Simulation summary

Calculations on a C atom (in C3H6O; bonded to 3 H and C; 0.3 Å above the adsorbate-free surface's top heavy atom) of reacted acetone (inserted into a surface Si-O bond) on dried a-SiO₂ with strained, exposed Si atoms and 1.4 free OH groups per nm² (coverage = 0.69/nm2) with r2SCAN on r2SCAN+rVV10 geometries (remark: one small patch, and a learned potential made the glass; the surface is metastable, as it has a lower form; other products may be lower) yield a Q_Bader of C (ground state) of -0.01 e, a Bader charge on C in the core-hole state, including the charge of the hole of -1.10 e and a ΔN_Bader of the adsorbate (core-hole state minus ground state, overestimates charge transfer) of 0.16.
Calculations on a C atom (in C6H18N3Sn; bonded to 3 H and N; one of 6 alike) of reacted Sn(NMe2)4 (split into C6H18N3Sn (on Ru) and C2H7N (with H from the slab, with no bond to the surface)) on Ru(0001), with a full layer of H in fcc hollows (coverage 0.99 per nm²) with r2SCAN on r2SCAN+rVV10 geometries (remark: other products may be lower; the hole is probably overscreened in this small cell; a charge-transfer final state, so the main line may lie higher) yield a Bader charge on C in the core-hole state, including the charge of the hole of -0.74 e and a ΔN_Bader of the adsorbate (core-hole state minus ground state, overestimates charge transfer) of 0.61.
With r2SCAN on r2SCAN+rVV10 geometries, we obtain for a C atom (bonded to H, 2 C and Ru; one of 9 alike) of intact adsorbed RuCp2 on 0.25 ML O(fcc)/Ir(111)-(2×2) (coverage = 0.98/nm2) (remark: partly dissociated, with a bond stretched by over 18%; the hole is probably overscreened in this small cell) a Bader charge on C in the core-hole state, including the charge of the hole of -1.25 e and a ΔN_Bader of the adsorbate (core-hole state minus ground state, overestimates charge transfer) of 0.57.
Calculations on the C–vacancy complex (CN–VN) in beta-trisilicon tetranitride (charge +2, on the N site with 3 Si at 1.73 Å and the N site with 3 Si at 1.73 to 1.74 Å, atom: C with 3 Si at 1.68 to 1.78 Å, part of the defect) with r2SCAN yield a QTAIM atomic charge of C in the ground state of -2.68 e.
With r2SCAN on r2SCAN+rVV10 geometries, we obtain for a C atom (bonded to 3 H and C) of intact adsorbed EtOH on bare monoclinic HfO2(-111) (coverage 0.76 per nm²) a Q_Bader of C (ground state) of 0.04 e, a Bader charge on C in the core-hole state, including the charge of the hole of -1.08 e and a ΔN_Bader of the adsorbate (core-hole state minus ground state, overestimates charge transfer) of 0.10.
Calculations on a C atom (bonded to 3 H and Ga; one of 3 alike) of intact adsorbed GaMe3 on TiN(111), with a full layer of O in the places of the next N, and H on one O in three (coverage 1.08 per nm²) with r2SCAN on r2SCAN+rVV10 geometries (remark: an idealized termination; the hole is probably overscreened in this small cell) yield a Bader charge on C in the core-hole state, including the charge of the hole of -1.22 e and a ΔN_Bader of the adsorbate (core-hole state minus ground state, overestimates charge transfer) of 0.22.
With r2SCAN on r2SCAN+rVV10 geometries, we obtain for a C atom (in C4H12NSi; bonded to 3 H and C; one of 2 alike) of the adsorbed product of the step O-H* + SiH2(NEt2)2 → O-SiH2(NEt2)* + HNEt2 on hydroxylated α-Al₂O₃(0001) surface with 15.3 bridging OH groups per nm² (coverage = 0.73/nm2) (remark: the product may have lower forms) a Q_Bader of C (ground state) of 0.01 e, a Bader charge on C in the core-hole state, including the charge of the hole of -1.10 e, a ΔN_Bader of the adsorbate (core-hole state minus ground state, overestimates charge transfer) of 0.08 and a max–min spread in initial-state C 1s chemical shifts among like atoms of 0.06 eV.
With r2SCAN on r2SCAN+rVV10 geometries, we obtain for a C atom (in C3H9Si; bonded to 3 H and Si; one of 3 alike) of reacted SiMe3(OEt) (split into C3H9Si (on O) and C2H5O (on Mo)) on Mo(110), with half a layer of O in threefold hollows (2×1) (coverage 0.89 per nm²) (remark: other products may be lower) a Q_Bader of C (ground state) of -0.75 e, a Bader charge on C in the core-hole state, including the charge of the hole of -1.43 e, a ΔN_Bader of the adsorbate (core-hole state minus ground state, overestimates charge transfer) of 0.26 and a max–min spread in initial-state C 1s chemical shifts among like atoms of 0.09 eV.
Calculations on a C atom (bonded to H and 2 C, and to Co of the surface) of intact adsorbed hexafluoroacetylacetone (enol) on clean CoSi₂(111) surface with Si–Co–Si trilayer termination (coverage = 0.91/nm2) with r2SCAN on r2SCAN+rVV10 geometries yield a Q_Bader of C (ground state) of -0.20 e, a Bader charge on C in the core-hole state, including the charge of the hole of -1.21 e and a ΔN_Bader of the adsorbate (core-hole state minus ground state, overestimates charge transfer) of 0.82.
Calculations on a C atom (bonded to H, O and 2 C) of intact adsorbed AlMe2(OiPr) on pristine rhodium (111) substrate (coverage = 1.01/nm2) with r2SCAN on r2SCAN+rVV10 geometries (remark: partly dissociated, with a bond stretched by over 18%; at best metastable, as a reacted form is lower) yield a Q_Bader of C (ground state) of 0.52 e, a Bader charge on C in the core-hole state, including the charge of the hole of -0.57 e and a ΔN_Bader of the adsorbate (core-hole state minus ground state, overestimates charge transfer) of 0.48.